r2SCAN+rVV10 gives amorphous Si0.91Ca0.09O1.18N0.48 (remark: a learned potential made the glass) a harmonic vibrational heat capacity per unit mass at 100 K of 0.233 J g⁻¹ K⁻¹, a harmonic vibrational heat capacity per unit mass at 150 K of 0.384 J g⁻¹ K⁻¹, a harmonic vibrational heat capacity per unit mass at 200 K of 0.513 J g⁻¹ K⁻¹, a harmonic vibrational heat capacity per unit mass at 250 K of 0.623 J g⁻¹ K⁻¹, a harmonic vibrational heat capacity per unit mass at room temperature of 0.716 J g⁻¹ K⁻¹ and a harmonic vibrational heat capacity per unit mass at 400 K of 0.857 J g⁻¹ K⁻¹.

r2SCAN+rVV10 predicts that amorphous Se88As12 (remark: a learned potential made the glass) has a harmonic vibrational heat capacity per unit mass at 100 K of 0.230 J g⁻¹ K⁻¹, a harmonic vibrational heat capacity per unit mass at 150 K of 0.269 J g⁻¹ K⁻¹, a harmonic vibrational heat capacity per unit mass at 200 K of 0.287 J g⁻¹ K⁻¹, a harmonic vibrational heat capacity per unit mass at 250 K of 0.297 J g⁻¹ K⁻¹, a harmonic vibrational heat capacity per unit mass at room temperature of 0.303 J g⁻¹ K⁻¹ and a harmonic vibrational heat capacity per unit mass at 400 K of 0.309 J g⁻¹ K⁻¹.

r2SCAN+rVV10 predicts that amorphous Te77As23 (remark: a learned potential made the glass) has a harmonic vibrational heat capacity per unit mass at 500 K of 0.214 J g⁻¹ K⁻¹ and a harmonic vibrational heat capacity per unit mass at 600 K of 0.214 J g⁻¹ K⁻¹.

r2SCAN+rVV10 gives amorphous HfO0.82N0.79 (remark: a learned potential made the glass) a harmonic vibrational heat capacity per unit mass at 100 K of 0.108 J g⁻¹ K⁻¹, a harmonic vibrational heat capacity per unit mass at 150 K of 0.155 J g⁻¹ K⁻¹, a harmonic vibrational heat capacity per unit mass at 200 K of 0.192 J g⁻¹ K⁻¹, a harmonic vibrational heat capacity per unit mass at 250 K of 0.221 J g⁻¹ K⁻¹, a harmonic vibrational heat capacity per unit mass at room temperature of 0.243 J g⁻¹ K⁻¹ and a harmonic vibrational heat capacity per unit mass at 400 K of 0.270 J g⁻¹ K⁻¹.

DFT-r2SCAN gives amorphous Fe68B26Zr6 (remark: a learned potential made the glass) a harmonic vibrational heat capacity per unit mass at 100 K of 0.223 J g⁻¹ K⁻¹, a harmonic vibrational heat capacity per unit mass at 150 K of 0.322 J g⁻¹ K⁻¹, a harmonic vibrational heat capacity per unit mass at 200 K of 0.385 J g⁻¹ K⁻¹, a harmonic vibrational heat capacity per unit mass at 250 K of 0.426 J g⁻¹ K⁻¹, a harmonic vibrational heat capacity per unit mass at room temperature of 0.454 J g⁻¹ K⁻¹ and a harmonic vibrational heat capacity per unit mass at 400 K of 0.486 J g⁻¹ K⁻¹.

r2SCAN+rVV10 predicts that amorphous ZrO2-Ta2O5 (27.4 mol% Ta2O5, balance ZrO2) (remark: a learned potential made the glass) has a harmonic vibrational heat capacity per unit mass at 500 K of 0.430 J g⁻¹ K⁻¹ and a harmonic vibrational heat capacity per unit mass at 600 K of 0.445 J g⁻¹ K⁻¹.

r2SCAN+rVV10 predicts that amorphous Si0.24B0.67N0.09 (ρ = 2.292 g/cm³) (remark: a learned potential made the glass) has a harmonic vibrational heat capacity per unit mass at 500 K of 1.30 J g⁻¹ K⁻¹ and a harmonic vibrational heat capacity per unit mass at 600 K of 1.39 J g⁻¹ K⁻¹.

r2SCAN+rVV10 predicts that amorphous P2O5-doped SiO2 (7 mol% P2O5) (remark: a learned potential made the glass; the cells have voids) has a harmonic vibrational heat capacity per unit mass at 100 K of 0.260 J g⁻¹ K⁻¹, a harmonic vibrational heat capacity per unit mass at 150 K of 0.407 J g⁻¹ K⁻¹, a harmonic vibrational heat capacity per unit mass at 200 K of 0.533 J g⁻¹ K⁻¹, a harmonic vibrational heat capacity per unit mass at 250 K of 0.639 J g⁻¹ K⁻¹, a harmonic vibrational heat capacity per unit mass at room temperature of 0.730 J g⁻¹ K⁻¹ and a harmonic vibrational heat capacity per unit mass at 400 K of 0.869 J g⁻¹ K⁻¹.

r2SCAN+rVV10 gives amorphous C0.95H0.05 (ρ = 3.084 g/cm³) (remark: a learned potential made the glass; the glass is under strong stress) a harmonic vibrational heat capacity per unit mass at 500 K of 1.23 J g⁻¹ K⁻¹ and a harmonic vibrational heat capacity per unit mass at 600 K of 1.42 J g⁻¹ K⁻¹.

r2SCAN+rVV10 predicts that amorphous ZnO-Ga2O3-SiO2 (16.9 mol% SiO2 and 12.4 mol% Ga2O3, balance ZnO) (remark: a learned potential made the glass) has a harmonic vibrational heat capacity per unit mass at 500 K of 0.615 J g⁻¹ K⁻¹ and a harmonic vibrational heat capacity per unit mass at 600 K of 0.637 J g⁻¹ K⁻¹.

r2SCAN+rVV10 gives amorphous GeO2-Nb2O5-TiO2 (17 mol% Nb2O5 and 9.4 mol% TiO2, balance GeO2) (remark: a learned potential made the glass; the cells have voids) a harmonic vibrational heat capacity per unit mass at 100 K of 0.216 J g⁻¹ K⁻¹, a harmonic vibrational heat capacity per unit mass at 150 K of 0.317 J g⁻¹ K⁻¹, a harmonic vibrational heat capacity per unit mass at 200 K of 0.395 J g⁻¹ K⁻¹, a harmonic vibrational heat capacity per unit mass at 250 K of 0.456 J g⁻¹ K⁻¹, a harmonic vibrational heat capacity per unit mass at room temperature of 0.504 J g⁻¹ K⁻¹ and a harmonic vibrational heat capacity per unit mass at 400 K of 0.569 J g⁻¹ K⁻¹.

r2SCAN+rVV10 predicts that amorphous Ge32Te40Se28 (remark: a learned potential made the glass) has a harmonic vibrational heat capacity per unit mass at 100 K of 0.192 J g⁻¹ K⁻¹, a harmonic vibrational heat capacity per unit mass at 150 K of 0.222 J g⁻¹ K⁻¹, a harmonic vibrational heat capacity per unit mass at 200 K of 0.236 J g⁻¹ K⁻¹, a harmonic vibrational heat capacity per unit mass at 250 K of 0.244 J g⁻¹ K⁻¹, a harmonic vibrational heat capacity per unit mass at room temperature of 0.248 J g⁻¹ K⁻¹ and a harmonic vibrational heat capacity per unit mass at 400 K of 0.253 J g⁻¹ K⁻¹.

r2SCAN+rVV10 gives amorphous Al2O3-doped TiO2 (6.4 mol% Al2O3) (remark: a learned potential made the glass) a harmonic vibrational heat capacity per unit mass at 100 K of 0.236 J g⁻¹ K⁻¹, a harmonic vibrational heat capacity per unit mass at 150 K of 0.392 J g⁻¹ K⁻¹, a harmonic vibrational heat capacity per unit mass at 200 K of 0.519 J g⁻¹ K⁻¹, a harmonic vibrational heat capacity per unit mass at 250 K of 0.615 J g⁻¹ K⁻¹, a harmonic vibrational heat capacity per unit mass at room temperature of 0.688 J g⁻¹ K⁻¹ and a harmonic vibrational heat capacity per unit mass at 400 K of 0.782 J g⁻¹ K⁻¹.

r2SCAN+rVV10 gives amorphous ZnO/TeO2/Nb2O5-doped ZrO2 (13.3 mol% ZnO, 5.1 mol% TeO2 and 2.6 mol% Nb2O5) (remark: a learned potential made the glass) a harmonic vibrational heat capacity per unit mass at 100 K of 0.185 J g⁻¹ K⁻¹, a harmonic vibrational heat capacity per unit mass at 150 K of 0.285 J g⁻¹ K⁻¹, a harmonic vibrational heat capacity per unit mass at 200 K of 0.363 J g⁻¹ K⁻¹, a harmonic vibrational heat capacity per unit mass at 250 K of 0.419 J g⁻¹ K⁻¹, a harmonic vibrational heat capacity per unit mass at room temperature of 0.460 J g⁻¹ K⁻¹ and a harmonic vibrational heat capacity per unit mass at 400 K of 0.511 J g⁻¹ K⁻¹.

r2SCAN+rVV10 gives amorphous Se66Sb24Ge10 (remark: a learned potential made the glass) a harmonic vibrational heat capacity per unit mass at 100 K of 0.206 J g⁻¹ K⁻¹, a harmonic vibrational heat capacity per unit mass at 150 K of 0.240 J g⁻¹ K⁻¹, a harmonic vibrational heat capacity per unit mass at 200 K of 0.256 J g⁻¹ K⁻¹, a harmonic vibrational heat capacity per unit mass at 250 K of 0.265 J g⁻¹ K⁻¹, a harmonic vibrational heat capacity per unit mass at room temperature of 0.269 J g⁻¹ K⁻¹ and a harmonic vibrational heat capacity per unit mass at 400 K of 0.275 J g⁻¹ K⁻¹.

r2SCAN+rVV10 predicts that amorphous Si68H20N12 at 2.412 g/cm³ (remark: a learned potential made the glass) has a harmonic vibrational heat capacity per unit mass at 500 K of 0.964 J g⁻¹ K⁻¹ and a harmonic vibrational heat capacity per unit mass at 600 K of 1.01 J g⁻¹ K⁻¹.

r2SCAN+rVV10 gives amorphous SnO2-GeO2-In2O3 (26.9 mol% GeO2 and 7.5 mol% In2O3, balance SnO2) (remark: a learned potential made the glass) a harmonic vibrational heat capacity per unit mass at 100 K of 0.163 J g⁻¹ K⁻¹, a harmonic vibrational heat capacity per unit mass at 150 K of 0.245 J g⁻¹ K⁻¹, a harmonic vibrational heat capacity per unit mass at 200 K of 0.309 J g⁻¹ K⁻¹, a harmonic vibrational heat capacity per unit mass at 250 K of 0.358 J g⁻¹ K⁻¹, a harmonic vibrational heat capacity per unit mass at room temperature of 0.395 J g⁻¹ K⁻¹ and a harmonic vibrational heat capacity per unit mass at 400 K of 0.443 J g⁻¹ K⁻¹.

r2SCAN+rVV10 gives amorphous Si0.2Te0.5S0.3 (remark: a learned potential made the glass) a harmonic vibrational heat capacity per unit mass at 500 K of 0.302 J g⁻¹ K⁻¹ and a harmonic vibrational heat capacity per unit mass at 600 K of 0.306 J g⁻¹ K⁻¹.

r2SCAN+rVV10 predicts that amorphous Ge25Ga13Se62 (remark: a learned potential made the glass) has a harmonic vibrational heat capacity per unit mass at 500 K of 0.321 J g⁻¹ K⁻¹ and a harmonic vibrational heat capacity per unit mass at 600 K of 0.323 J g⁻¹ K⁻¹.

r2SCAN+rVV10 predicts that amorphous In2O3-SnO2-Ga2O3-Al2O3 (38.4 mol% In2O3, 14.4 mol% Ga2O3 and 7.2 mol% Al2O3, balance SnO2) (remark: a learned potential made the glass) has a harmonic vibrational heat capacity per unit mass at 500 K of 0.466 J g⁻¹ K⁻¹ and a harmonic vibrational heat capacity per unit mass at 600 K of 0.481 J g⁻¹ K⁻¹.

r2SCAN+rVV10 gives amorphous TiO2-BaO-SiO2-Bi2O3 (19.7 mol% BaO, 12.4 mol% SiO2 and 3.6 mol% Bi2O3, balance TiO2) (remark: a learned potential made the glass) a harmonic vibrational heat capacity per unit mass at 500 K of 0.598 J g⁻¹ K⁻¹ and a harmonic vibrational heat capacity per unit mass at 600 K of 0.620 J g⁻¹ K⁻¹.

r2SCAN+rVV10 gives amorphous In89Si11 oxide (remark: a learned potential made the glass) a harmonic vibrational heat capacity per unit mass at 100 K of 0.171 J g⁻¹ K⁻¹, a harmonic vibrational heat capacity per unit mass at 150 K of 0.247 J g⁻¹ K⁻¹, a harmonic vibrational heat capacity per unit mass at 200 K of 0.304 J g⁻¹ K⁻¹, a harmonic vibrational heat capacity per unit mass at 250 K of 0.346 J g⁻¹ K⁻¹, a harmonic vibrational heat capacity per unit mass at room temperature of 0.377 J g⁻¹ K⁻¹ and a harmonic vibrational heat capacity per unit mass at 400 K of 0.416 J g⁻¹ K⁻¹.

r2SCAN+rVV10 predicts that amorphous SiO2-La2O3-B2O3 (15 mol% La2O3 and 10 mol% B2O3, balance SiO2) (remark: a learned potential made the glass) has a harmonic vibrational heat capacity per unit mass at 100 K of 0.226 J g⁻¹ K⁻¹, a harmonic vibrational heat capacity per unit mass at 150 K of 0.331 J g⁻¹ K⁻¹, a harmonic vibrational heat capacity per unit mass at 200 K of 0.416 J g⁻¹ K⁻¹, a harmonic vibrational heat capacity per unit mass at 250 K of 0.487 J g⁻¹ K⁻¹, a harmonic vibrational heat capacity per unit mass at room temperature of 0.546 J g⁻¹ K⁻¹ and a harmonic vibrational heat capacity per unit mass at 400 K of 0.635 J g⁻¹ K⁻¹.

r2SCAN+rVV10 gives amorphous Al0.45Si0.3Y0.25O1.37N0.19 (remark: a learned potential made the glass) a harmonic vibrational heat capacity per unit mass at 100 K of 0.213 J g⁻¹ K⁻¹, a harmonic vibrational heat capacity per unit mass at 150 K of 0.346 J g⁻¹ K⁻¹, a harmonic vibrational heat capacity per unit mass at 200 K of 0.458 J g⁻¹ K⁻¹, a harmonic vibrational heat capacity per unit mass at 250 K of 0.549 J g⁻¹ K⁻¹, a harmonic vibrational heat capacity per unit mass at room temperature of 0.621 J g⁻¹ K⁻¹ and a harmonic vibrational heat capacity per unit mass at 400 K of 0.723 J g⁻¹ K⁻¹.